Formula & Symmetry & System & Functional & Remark & Result \\
\hline
4H-carborundum & - & P-on-Si substitution adjacent to a C-site vacancy, 4H polytype, charge +2, spin 1/2, on the quasi-cubic site of C and the quasi-cubic site of Si, about C3v symmetry, nucleus: C with 1 P at 1.81 Å and 3 Si at 1.91 to 1.93 Å, 1.81 Å from the atom with the most spin, mean of 3 alike & DD-PBE0 on HSE06 geometries & - & isotropic ¹³C hyperfine coupling a 20.5 MHz; axial ¹³C hyperfine coupling b (A∥ = a + 2b) 5.21 MHz; net spin on the atom (in its Voronoi cell) 0.050 electrons \\
InGaZnO4 & P2/m & N on O's site next to a vacancy of O, with its cations ordered, in its lowest form at each charge & DD-r²SCAN & the pair may not be bound; the supercell may bias an open shell's anisotropy; not checked against measurements & slope of the formation energy with tensile biaxial strain in the (001) plane (charge +2, Fermi level at the valence band top) 40 meV/%; slope of the formation energy with tensile strain under uniaxial stress along [100] (charge +2, Fermi level at the valence band top) -7 meV/% \\